DFT results

formula	system	method	remark	energy per unit area required to separate the layers [meV/Å²]	energy barrier to lateral sliding of the layers [meV per unit cell]	lateral sliding barrier divided by the in-plane cell area [meV/Å²]
R-type (parallel) bilayer GaS sliding from the AbbA BccB state to the AbbA CaaC state	at +2% biaxial strain, sites lettered from the bottom, anions in capitals	optB86b-vdW	not checked against measurements; this method probably binds layers somewhat too strongly	18.94	15.36	1.321